formula, space group, method, result
Ag4SnTe5, I4/m, r²SCAN+rVV10, D(E_F) with spin-orbit interaction 0.50 per eV per atom
Ca2Au4Zn3Al, P-4m2, DFT-r2SCAN, interband ε_2 at 0.5 eV 114; interband ε_2 at 0.75 eV 71; interband ε_2 at 1 eV 54; interband ε_2 at 1.25 eV 29; interband ε_2 at 1.5 eV 20; interband ε_2 at 2 eV 12
ZrIrPt2, P4/mmm, DFT-r2SCAN, shear modulus 127 GPa; elastic modulus (E) 326 GPa; ν 0.29; theoretical density 17.5 g cm⁻³; bulk modulus 258 GPa; elastic anisotropy (universal index) 0.23
MnH2I5, P1, r²SCAN+U+rVV10, effective hole mass along a direction 5 degrees from the crystallographic b axis 0.93 m₀; m_h* at 19° from [1−11] 13 m₀
Nb2Te, P4/nmm, r²SCAN+rVV10, ρλ along the worst axis 34.2 ×10⁻¹⁶ Ω m²
C30H46, P-1, r²SCAN+rVV10 shifted to the HSE06 gap, refractive index extrapolated to infinite wavelength 1.67; electronic contribution to the dielectric constant 2.78; refractive index n (λ = 589 nm) 1.69; double refraction at long wavelengths 0.103; 589 nm birefringence 0.118; Abbe coefficient 41
K2BeMnCl6, R32, r²SCAN+U+rVV10, Be–Cl nearest-neighbor distance 1.93 Å; Mn–Cl nearest-neighbor distance 2.29 Å; K–Cl nearest-neighbor distance 3.04 Å
K3Ca(PO4)2, C2/m, DFT-r2SCAN, V/N 14.8 Å3/atom